DFT results

1. hexagonal WP(11-20) surface (P-6m2), 9.6 Å slab: DFT-PBEsol surface energy 2.7 J/m2
2. monoclinic ScInN₂ (P2/m): DFT-PBEsol lattice constant a 5.554 Å, lattice constant b 3.241 Å, lattice constant c 7.934 Å
3. tetragonal WGeSi (I4mm): PW91 density of states within about 0.4 eV of the Fermi level 0.192 states/eV per atom
4. tetragonal GeSi₂C₂Sn (I-4m2), bismuth substituting for germanium (Bi_Ge), 1 of 5 replaced: revPBE density of states within about 0.4 eV of the Fermi level 0.135 states/eV per atom
5. monoclinic SnSi₂O₆ (C2), aluminum substituting for tin (Al_Sn), 1 of 4 replaced: PBEsol+D3(BJ) net spin moment of the cell 1 μB, largest spin moment on one atom 0.146 μB
6. Co (Fm-3m), (110) surface, 12.4 Å film: DFT-PBE mean distance to the nearest neighbour 2.427 Å, distance between the film's outermost nuclei 10.98 Å, shortest distance between two atoms 2.372 Å
7. monoclinic MnSb₄(110) surface (C2/m), 7.9 Å slab: RPBE (remark: doubtful: it includes the strain energy of another functional's geometry) surface energy 0.5 J/m2
8. CrBr₃, sheet: DFT-r2SCAN electron affinity 4.5 eV
9. HfN (P63/mmc), (10-10) surface, 5.5 Å film: DFT-PBE mean distance to the nearest neighbour 2.182 Å, distance between the film's outermost nuclei 4.018 Å, shortest distance between two atoms 2.162 Å
10. monoclinic MgSb₂(001) surface (P2₁/m), 8.4 Å slab: DFT-PBEsol work function 3.9 eV
11. alpha-quartz GeO₂, bismuth substituting for germanium (Bi_Ge), 11.1% Bi-doped: DFT-PBEsol lattice constant c 5.731 Å, mean distance from the doped site to its 4 nearest neighbours 2.113 Å, change in volume per atom 5.329 %
12. orthorhombic LiC (Immm), phosphorus substituting for carbon (P_C), 1 of 16 replaced: DFT-PBE net spin moment of the cell 0.987 μB, largest spin moment on one atom 0.117 μB